Calculated properties

formula & symmetry & measured & functional & result \\
\hline
Ag$_{2}$Ba$_{2}$Te$_{3}$ & C2/m & - & HSE06 & calculated min. direct gap 2.05 eV \\
1T-PtSe2 & P-3m1 & density = 9.53 g/cm³ & r²SCAN+D4 & calculated density 9.06 g/cm³; decomposition energy ΔE$_{d}$ (compound minus competing phases) -108 meV/atom \\